Simulation summary

crystal; symmetry; method; result
rhombohedral CaCl2Hg; No. 166; r2SCAN+rVV10; "electron mass (in the ab plane) 0.33 m_e; electron mass (along c) 3.1 m_e"
rhombohedral Al7S10; No. 155; r²SCAN; "electron mass (in the ab plane) 1.6 m_e; electron mass (along c) 0.51 m_e"
monoclinic O8P2RaTi; No. 12; r²SCAN; "electron mass (along b) 1.1 m_e; electron mass (at 3° from [10−1]) 17 m_e; electron mass (along [101]) 19 m_e"
anorthite (CaAl2Si2O8); P-1; r²SCAN; "electron mass (at 17° from the normal to the ab plane) 0.47 m_e; electron mass (at 28° from a) 0.48 m_e; electron mass (at 22° from the normal to the ac plane) 0.49 m_e"
monoclinic AlO6RbTi2; No. 15; r²SCAN; "electron mass (at 2° from c) 2.2 m_e; electron mass (at 2° from the normal to the bc plane) 11 m_e; electron mass (along b) 19 m_e"
orthorhombic CrLiMnO4; No. 74; r2SCAN+U; "electron mass (along a) 1.0 m_e; electron mass (along b) 1.7 m_e; electron mass (along c) 13 m_e"
SrSb2Se4; Cmcm; r2SCAN+rVV10; "electron mass (along a) 0.13 m_e; electron mass (along b) 0.15 m_e; electron mass (along c) 0.44 m_e"
delta-calcium tellurite; -; r2SCAN+rVV10; "electron mass (along c) 1.8 m_e; electron mass (along a) 2.2 m_e; electron mass (along b) 2.7 m_e"
trigonal AgCaF6La; No. 143; r²SCAN; "electron mass (in the ab plane) 0.74 m_e; electron mass (along c) 0.78 m_e"
rhombohedral FrTbTe2; No. 166; r2SCAN+rVV10; "electron mass (in the ab plane) 0.40 m_e; electron mass (along c) 0.56 m_e"
monoclinic F6MoSn; No. 12; r2SCAN+U; electron mass (along b) 5.5 m_e
orthorhombic CrPS3; No. 62; r2SCAN+rVV10; "electron mass (along b) 0.16 m_e; electron mass (along c) 6.8 m_e; electron mass (along a) 35 m_e"
orthorhombic IrO5RbSr2; No. 71; r²SCAN; electron mass (along a) 30 m_e
orthorhombic strontium niobium oxynitride; No. 46; r²SCAN; "electron mass (along a) 0.18 m_e; electron mass (along b) 0.35 m_e; electron mass (along c) 9.6 m_e"
monoclinic BrI5Li6; No. 12; r2SCAN+rVV10; "electron mass (at 4° from a) 0.33 m_e; electron mass (along b) 0.35 m_e; electron mass (at 4° from the normal to the ab plane) 0.47 m_e"
Cr2PaSbO8; I-4m2; r2SCAN+U; "electron mass (in the ab plane) 2.4 m_e; electron mass (along c) 0.48 m_e"
monoclinic Bi8O21Ti4; No. 5; r²SCAN; "electron mass (along b) 2.1 m_e; electron mass (along c) 5.4 m_e"
triclinic Al6N30O2Si18Y; No. 1; r²SCAN; electron mass (along c) 35 m_e
orthorhombic O4RbSTl; No. 63; r²SCAN; "electron mass (along c) 0.34 m_e; electron mass (along a) 0.79 m_e; electron mass (along b) 1.2 m_e"
rhombohedral LaRbSeTe; No. 160; r2SCAN+rVV10; "electron mass (in the ab plane) 0.61 m_e; electron mass (along c) 0.71 m_e"
orthorhombic cesium tetrachlorogallate; No. 62; r2SCAN+rVV10; "electron mass (along b) 0.48 m_e; electron mass (along c) 0.68 m_e; electron mass (along a) 0.90 m_e"
Na2MgHf2S6; C2/m; r²SCAN; "electron mass (along b) 0.40 m_e; electron mass (at 14° from [101]) 0.80 m_e; electron mass (at 8° from [10−1]) 2.6 m_e"
orthorhombic barium disilicide; -; r²SCAN; "electron mass (along c) 0.47 m_e; electron mass (along b) 0.54 m_e; electron mass (along a) 1.1 m_e"
monoclinic KLiO5Si2; No. 4; r²SCAN; "electron mass (at 11° from c) 0.49 m_e; electron mass (along b) 0.51 m_e; electron mass (at 11° from the normal to the bc plane) 0.54 m_e"